- undercoordinated Si atom with three O neighbours near the interface in model 3 of SiO2 on Si(001), 3.6 Å into the amorphous SiO2 from interface 2, total charge 0, reaction: Si• + H2S → Si-SH + H: HISS (remark: one path at one site in one model; not checked against measurements) E_a (forward) 0.21 eV, back-reaction barrier, E_b,rev 0.20 eV, reaction energy 0.01 eV
- ligand exchange [Y(C2H4NO2)(H2O)6]²⁺ + C2H4NO2⁻ ⇄ [Y(C2H4NO2)2(H2O)4]⁺ + 2 H2O in aqueous medium, ligand, in any protonation state: glycinate: PBE0-D3(BJ)/SMD//B3LYP-D4 with no outer waters (remark: the same calculation in ωB97M-V/SMD missed its lab check; the method's mean absolute error on like measurements is 10.0 log units) log10 of the complex formation constant at 25 °C 10.4
- wurtzite BeO (space group No. 186), tungsten interstitial, at the lowest point of the migration energy curve: GGA-PBEsol (remark: a rival form or path lies close; the supercell may bias an open shell's anisotropy; not checked against measurements) lowest principal value of the defect elastic dipole, q = +2, Fermi energy at the valence-band maximum (expansion positive) 22.7 eV, intermediate principal component of the defect elastic dipole in charge state +2, Fermi energy at the valence-band maximum, positive for a defect that expands the host 31.4 eV, maximum principal elastic dipole, charge +2, E_F − E_VBM = 0 (positive for expansion) 35.9 eV
- near-interfacial interstitial C in a stack of nitrided SiO2 on the polar faces of 4H-SiC, 5.6 Å into the amorphous SiO2 from interface 2, the C face, (000-1), of 4H-SiC against nitrided SiO2, bonded to 2 O + 1 Si at charge +2, bonded to 1 O + 2 Si at charge -2: HSE (remark: one site in one model) net spin moment of the cell at charge +1 1 μB, shortest bond distance from the C atom, to a neighbouring O, charge state +1 1.330 Å, q_IAO(C), charge state +1 0.03 e, largest atomic Hirshfeld spin population, on C, charge state +1 0.55 μB
- ordered Hf0.5Zr0.5O2 (space group No. 7), substitutional tungsten impurity at the hafnium site complexed with a substitutional lanthanum impurity at the zirconium site, polar orthorhombic phase, Hf and Zr in alternate (001) planes, charge -1, spin 1, about C1 symmetry, nucleus: O with 1 W at 2.06 Å, 2 Zr at 2.14 to 2.25 Å and 1 Hf at 2.26 Å, 2.06 Å from the atom with the most spin: PBEsol on HSE06 geometries isotropic hyperfine parameter a for ¹⁷O 0.92 MHz, ¹⁷O anisotropic HFCC A_aniso (A∥ = A_iso + 2A_aniso) 2.75 MHz, electric quadrupole interaction constant eQV_zz/h of O-17 -2.63 MHz, net unpaired spin inside the atomic Voronoi polyhedron 0.077 electrons
- diffusion of the pair of substitutional Cu and a vacancy on Ni sites along the (011) twin boundary in MnP-type NiSi: GGA-PBEsol (remark: not checked against measurements) energy barrier to migration along [100] 2.41 eV, energy barrier to migration along [01-1] 2.41 eV, migration barrier along the easiest direction, referenced to bulk -0.12 eV, migration barrier in the easiest direction minus the bulk's, plus the segregation energy -0.61 eV
- glassy ZnSnO3, reaction Sn-O + HF → Sn-F + H-O of one molecule with one Sn-O bond, one reaction site chosen for a low transition state: 2 Å bond, attacked Sn 5-fold coordinated by O, leaving O linked to 2 Sn and 1 Zn, making angles of 126° and 132° with the bond: PBE0-D3(BJ) on r²SCAN+rVV10 geometries (remark: a learned potential made the glass) theoretical Γ-point band gap of the cell before the molecule is introduced 3.13 eV
- one O2 molecule on free-standing monolayer 1H-MoS2 with one Mo vacancy, in a dissociated chemisorbed configuration: HSE06-D3(BJ) on r²SCAN+rVV10 geometries (remark: one such state, which may not be the lowest) net spin moment 2 μB, theoretical occupied–unoccupied gap at the Brillouin-zone centre (80-atom periodic sheet) 0.63 eV